Calculated properties

[r2SCAN] Mn2VGa (space group Fm-3m): formation energy = -0.31 eV/atom
[r²SCAN+rVV10] MgZnO2 (space group Pna21), (100) surface: surface energy = 1.45 J/m2
[r2SCAN] Ti6BN3(10-2) surface (space group P21/m): work function = 4.54 eV
[evGW0 from r²SCAN] Mg2Sn2As3P (space group C2): least direct gap by evGW0 = 1.75 eV
[QSGW with the vertex] ZnIn2SnO6 (space group R3): band gap by QSGW with the vertex = 4.14 eV, least direct gap by QSGW with the vertex = 4.17 eV
[r2SCAN] K2TeO4 (space group P21/c): formation energy = -1.53 eV/atom
[r2SCAN] MgTi2Al3 (space group Cmmm): density = 3.37 g/cm³, cohesive energy = 3.97 eV/atom, states at Fermi level = 0.525 per eV per atom
[r2SCAN] hafnium titanium nitride (Hf2Ti2N3) (space group C2/m): shear modulus = 138 GPa, Young's modulus = 346 GPa
[PBEsol] ZrCoP (space group Pnma): net magnetic moment = 0.00 μB/atom
[r2SCAN] yttrium tantalum nitride (YTa2N4) (space group Cmcm), O(i) center: binding energy of one added O atom = 0.78 eV, volume that one added O atom takes up = 10.7 Å³, change of the cell's net moment with one O atom added = 0.00 μB
[HSE06] cerium hafnium oxide (CeHf3O8) (space group P-1): theoretical band gap = 4.06 eV
[r2SCAN] LiBa15Zr10O35 (space group I-4), no spin: volume = 15.9 Å³/atom
[the study of adsorption in HSE06 (starting from r²SCAN's structures)] B2 NiGa(110) surface: adsorption energy of O by HSE06 = 0.84 eV, adsorption energy of N by HSE06 = 1.36 eV, adsorption energy of N less that of O by HSE06 = 0.52 eV
[HSE06 with spin-orbit coupling where it matters, over all directions] Mg2Ge3O8 (space group C2/m): mean electron effective mass = 0.35 m_e
[HSE06] Mg2Cd2Te3Se (space group Cm): theoretical band gap = 2.13 eV
[r2SCAN] Al4As3N (space group P-43m): volume = 18.9 Å³/atom